First-principles data

According to DFT-LDA, K3MgCd2F9 [#164] (remark: doubtful: it includes the strain energy of another functional's geometry) has a formation energy from the elements of -2.89 eV per atom.
According to rSCAN, Ba2CaNBi [#123] (remark: doubtful: it includes the strain energy of another functional's geometry) has a formation energy from the elements of -0.94 eV per atom.